At the RPBE on rescaled r²SCAN geometries level, the Mo_Ru-O_i pair in Ru (ruthenium metal) [P6₃/mmc] (supercell of 96 sites, pair distance 3.12 Å, 2 shared host neighbours, O with 4 neighbouring Ru) (remark: not checked against measurements) shows an Eb (positive if bound) of -0.035 eV.